Computed values

RPBE ΔSCF on r2SCAN+rVV10 geometries run on pristine Ir(111), surface Ir atom (bonded to 9 Ir, and to W of the adsorbate; level with the adsorbate-free surface's top heavy atom) beside intact adsorbed WOCl4, surface concentration Γ = 0.98 nm⁻² (remark: its lab check passed, but had no case like this; partly dissociated, with a bond stretched by over 18%; at best metastable, as a reacted form is lower) finished: binding energy of the Ir 4f7/2 photoemission line (zero at the Fermi level, calibrated using one measured line) = 60.54 eV, Ir 4f7/2 relative binding energy (substrate line set to zero) = -0.27 eV